an isolated pair of neutral Be and Ni atoms, lowest electronic state found, relative to the separate atoms by scalar-relativistic ωB97M-V (remark: not checked against measurements) -> interaction energy ΔE_int at 0.8 Å 43.56 eV, interaction energy ΔE_int at 0.9 Å 25.09 eV, interaction energy ΔE_int at 1 Å 14.65 eV, interaction energy ΔE_int at 1.1 Å 8.523 eV, interaction energy ΔE_int at 1.2 Å 4.777 eV, interaction energy ΔE_int at 1.3 Å 2.423 eV
Li + Ca system (two neutral atoms in free space), state: lowest found, energy reference: free atoms by scalar-relativistic PBE0 (remark: not checked against measurements) -> interaction energy ΔE_int at 2.2 Å 1.064 eV, interaction energy ΔE_int at 2.4 Å 0.633 eV, interaction energy ΔE_int at 2.6 Å 0.209 eV, interaction energy ΔE_int at 2.8 Å -0.103 eV, interaction energy ΔE_int at 3 Å -0.278 eV
an isolated pair of neutral Cl and Sn atoms, lowest electronic state found, relative to the separate atoms by scalar-relativistic PBE0 (remark: not checked against measurements) -> interaction energy ΔE_int at 1.2 Å 61.10 eV, interaction energy ΔE_int at 1.3 Å 40.41 eV, interaction energy ΔE_int at 1.4 Å 25.89 eV, interaction energy ΔE_int at 1.5 Å 15.75 eV, interaction energy ΔE_int at 1.6 Å 8.764 eV, interaction energy ΔE_int at 1.8 Å 0.861 eV
Si + S system (two neutral atoms in free space), state: lowest found, energy reference: free atoms by scalar-relativistic CCSD(T) (remark: not checked against measurements) -> interaction energy ΔE_int at 0.125 Å 11289.4 eV, interaction energy ΔE_int at 0.15 Å 8269.0 eV, interaction energy ΔE_int at 0.2 Å 4800.5 eV, interaction energy ΔE_int at 0.25 Å 3016.6 eV, interaction energy ΔE_int at 0.3 Å 2032.9 eV, interaction energy ΔE_int at 0.4 Å 1101.3 eV
an isolated pair of neutral Rb and Pb atoms, lowest electronic state found, relative to the separate atoms by scalar-relativistic Hartree-Fock (remark: not checked against measurements; lacks spin-orbit coupling, which matters here) -> interaction energy ΔE_int at 1.8 Å 16.92 eV, interaction energy ΔE_int at 2 Å 9.267 eV, interaction energy ΔE_int at 2.2 Å 5.166 eV, interaction energy ΔE_int at 2.4 Å 2.587 eV, interaction energy ΔE_int at 2.6 Å 0.974 eV, interaction energy ΔE_int at 2.8 Å 0.017 eV
H + Rh system (two neutral atoms in free space), state: lowest found, energy reference: free atoms by scalar-relativistic LDA (remark: not checked against measurements) -> interaction energy ΔE_int at 0.05 Å 8504.1 eV, interaction energy ΔE_int at 0.07 Å 5315.4 eV, interaction energy ΔE_int at 0.1 Å 3099.7 eV, interaction energy ΔE_int at 0.125 Å 2143.5 eV, interaction energy ΔE_int at 0.15 Å 1554.1 eV, interaction energy ΔE_int at 0.2 Å 909.8 eV
an isolated pair of neutral Fe atoms, lowest electronic state found, relative to the separate atoms by scalar-relativistic MP2 (remark: not checked against measurements) -> interaction energy ΔE_int at 0.25 Å 7370.8 eV, interaction energy ΔE_int at 0.3 Å 4738.5 eV, interaction energy ΔE_int at 0.35 Å 3217.0 eV, interaction energy ΔE_int at 0.4 Å 2282.8 eV, interaction energy ΔE_int at 0.45 Å 1595.6 eV, interaction energy ΔE_int at 0.5 Å 1107.4 eV
He + Te system (two neutral atoms in free space), state: lowest found, energy reference: free atoms by scalar-relativistic ωB97M-V (remark: not checked against measurements) -> interaction energy ΔE_int at 0.8 Å 57.84 eV, interaction energy ΔE_int at 0.9 Å 35.95 eV, interaction energy ΔE_int at 1 Å 22.45 eV, interaction energy ΔE_int at 1.1 Å 14.16 eV, interaction energy ΔE_int at 1.2 Å 9.077 eV, interaction energy ΔE_int at 1.3 Å 5.965 eV
Li + Pt system (two neutral atoms in free space), state: lowest found, energy reference: free atoms by scalar-relativistic MP2 (remark: not checked against measurements) -> interaction energy ΔE_int at 0.125 Å 9656.4 eV, interaction energy ΔE_int at 0.15 Å 6855.8 eV, interaction energy ΔE_int at 0.2 Å 3782.6 eV, interaction energy ΔE_int at 0.25 Å 2309.6 eV, interaction energy ΔE_int at 0.3 Å 1515.9 eV, interaction energy ΔE_int at 0.35 Å 1036.9 eV
Hf + W system (two neutral atoms in free space), state: lowest found, energy reference: free atoms by scalar-relativistic LDA (remark: not checked against measurements; lacks spin-orbit coupling, which matters here) -> interaction energy ΔE_int at 1.8 Å -1.616 eV, interaction energy ΔE_int at 2 Å -4.601 eV, interaction energy ΔE_int at 2.2 Å -5.003 eV
S + Ca system (two neutral atoms in free space), state: lowest found, energy reference: free atoms by scalar-relativistic MP2 (remark: not checked against measurements) -> interaction energy ΔE_int at 0.45 Å 996.0 eV, interaction energy ΔE_int at 0.5 Å 749.2 eV, interaction energy ΔE_int at 0.6 Å 457.5 eV, interaction energy ΔE_int at 0.7 Å 301.1 eV, interaction energy ΔE_int at 0.8 Å 199.4 eV, interaction energy ΔE_int at 0.9 Å 127.6 eV
N + Mo system (two neutral atoms in free space), state: lowest found, energy reference: free atoms by scalar-relativistic MP2 (remark: not checked against measurements) -> interaction energy ΔE_int at 0.7 Å 199.4 eV, interaction energy ΔE_int at 0.8 Å 110.6 eV, interaction energy ΔE_int at 0.9 Å 60.17 eV, interaction energy ΔE_int at 1 Å 31.37 eV, interaction energy ΔE_int at 1.1 Å 14.84 eV, interaction energy ΔE_int at 1.2 Å 5.148 eV